1. (112) In4Sb2SeSn surface in I-42m, #121: r2SCAN+rVV10 E_surf 0.6 J/m2
2. Li4Ba3As4 in Immm, (001) surface: r2SCAN E_surf 0.6 J/m2
3. (110) O4Pb2Pt surface in P42/mbc, #135: r2SCAN E_surf 0.4 J/m2
4. (312) CdCu2In2Se5 surface in Cm, #8: r2SCAN E_surf 0.4 J/m2
5. (10-10) BaCdGa4O8 surface in P-31m, #162: r2SCAN E_surf 1.2 J/m2
6. (011) AuKSn surface in Pnma, #62: r2SCAN E_surf 0.4 J/m2
7. (10-1) Li3O4Ru surface in P2/c, #13: r2SCAN E_surf 1.0 J/m2
8. (11-22) Ge3Hf5 surface in P63/mcm, #193: r2SCAN E_surf 1.9 J/m2